TiPd3In (C2/c) by r²SCAN -> incompressibility 163 GPa
orthorhombic CaCu<sub>3</sub>O<sub>4</sub> (Cmmm) by r²SCAN -> incompressibility 111 GPa
tetragonal Sn<sub>4</sub>S<sub>5</sub> (I4/m) by r²SCAN+rVV10 -> incompressibility 54 GPa
Cd5Te4Se (P3m1) by r²SCAN+rVV10 -> incompressibility 44 GPa
tetragonal Sn<sub>5</sub>SbTe<sub>4</sub> (I4/mmm) by r²SCAN+rVV10 -> incompressibility 48 GPa
tetragonal Mg<sub>4</sub>CuAu<sub>5</sub> (P4/mmm) by r²SCAN -> incompressibility 101 GPa
triclinic RbZn<sub>2</sub>(SeO<sub>3</sub>)<sub>2</sub>(OH) (P-1) by r²SCAN -> incompressibility 23 GPa
cubic HoCr<sub>2</sub>Al<sub>20</sub> (Fd-3m) by r²SCAN -> incompressibility 92 GPa
orthorhombic TaNb<sub>6</sub>Pt (Amm2) by r²SCAN -> incompressibility 199 GPa
orthorhombic Ca<sub>2</sub>Pt<sub>2</sub>Cu (Immm) by r²SCAN -> incompressibility 92 GPa
hexagonal SrFeAl<sub>9</sub> (P6<sub>3</sub>/mmc) by r²SCAN -> incompressibility 77 GPa
tetragonal Cs<sub>2</sub>PdH<sub>4</sub> (P4<sub>2</sub>/mnm) by r²SCAN+rVV10 -> incompressibility 14 GPa
orthorhombic Tm<sub>3</sub>Ir<sub>3</sub>Ga<sub>8</sub> (Immm) by r²SCAN -> incompressibility 114 GPa
monoclinic NiNbO<sub>4</sub> (P2/c) by r²SCAN+U -> incompressibility 179 GPa
Mg2CrTaO6 (P21/m) by r²SCAN+U -> incompressibility 191 GPa
orthorhombic Pd<sub>3</sub>Ge (Pnma) by r²SCAN -> incompressibility 153 GPa
monoclinic AgP<sub>3</sub>Se<sub>6</sub> (C2) by r²SCAN+rVV10 -> incompressibility 25 GPa
monoclinic VP<sub>2</sub>O<sub>6</sub> (C2/c) by r²SCAN+U -> incompressibility 89 GPa
hexagonal ZrO (P-62m) by r²SCAN -> incompressibility 211 GPa
La3CrWO6S3 (P63/m) by r²SCAN -> incompressibility 110 GPa
cubic PdAuZn<sub>2</sub> (Fm-3m) by r²SCAN -> incompressibility 149 GPa
SrRh2Cu (R3m) by r²SCAN -> incompressibility 82 GPa
antiperovskite Sr<sub>3</sub>BiN by r²SCAN+rVV10 -> incompressibility 49 GPa
monoclinic BaLaF<sub>5</sub> (C2/c) by r²SCAN -> incompressibility 65 GPa